Within rev-vdW-DF2, subsurface interstitial O in stepped Ir(211) (the most weakly bound atom of an adsorbed layer of 15.1 O atoms/nm² (11 per cell), with the others left on the surface, most stable site up to 2.15 Å deep) is found to have a maximum host-atom displacement induced by all O atoms in the cell of 1.07 Å and an elastic energy stored in the cell's host lattice by all its oxygen atoms of 6.40 eV.
subsurface C_i in Ti(0001) (1.9 C atoms/nm², most stable site 2.15 to 4.3 Å deep) was studied in rev-vdW-DF2 (remark: magnetic, but relaxed without spin), where its largest shift in a host atom's position equals 0.12 Å and its lattice distortion energy of the host equals 0.11 eV.
the transition state for diffusion of Cl into the Al-terminated θ-CuAl2(001) surface (1.4 Cl atoms/nm², between its most stable site up to 2.15 Å deep and that 2.15 to 5 Å deep) was studied in rev-vdW-DF2, where its largest shift in a host atom's position equals 1.03 Å and its lattice distortion energy of the host equals 1.97 eV.
the transition state for diffusion of F into the Ru(10-11) surface (1.5 F atoms/nm², between its most stable site up to 2.15 Å deep and that 2.15 to 4.3 Å deep) was studied in rev-vdW-DF2 (remark: the saddle leads to a state with a displaced host atom), where its largest shift in a host atom's position equals 0.92 Å and its lattice distortion energy of the host equals 4.03 eV.
Within rev-vdW-DF2, subsurface interstitial N in stepped Mo(321) (the most weakly bound atom of an adsorbed layer of 10.8 N atoms/nm² (6 per cell), with the others left on the surface, most stable site 2.15 to 4.3 Å deep) (remark: a whole plane shifted sideways, so it may depend on the slab's size) is found to have a maximum host-atom displacement induced by all N atoms in the cell of 0.94 Å and an elastic energy stored in the cell's host lattice by all its nitrogen atoms of 4.72 eV.
atomic N on the Rh(100) surface (the most weakly bound atom of an adsorbed layer of 5.2 N atoms/nm² (3 per cell), with the others left on the surface, most stable site) was studied in rev-vdW-DF2, where its maximum host-atom displacement induced by all N atoms in the cell equals 0.15 Å and its elastic energy stored in the cell's host lattice by all its nitrogen atoms equals 0.61 eV.
N absorbed interstitially just under the Si-terminated ZrSi$_2$(021) surface (axes c < a < b, the most weakly bound atom of an adsorbed layer of 9.8 N atoms/nm² (6 per cell), with the others left on the surface, most stable site up to 2.58 Å deep) was studied in rev-vdW-DF2 (remark: the layer reconstructs the surface, and other reconstructions may be lower; metastable, as a structure with one of the layer's atoms under the surface lies lower), where its maximum host-atom displacement induced by all N atoms in the cell equals 1.24 Å and its elastic energy stored in the cell's host lattice by all its nitrogen atoms equals 4.85 eV.